DFT results

chromium(III) tantalate (space group Cmmm); r²SCAN+U; net magnetic moment μ: 0.00 Bohr magnetons per atom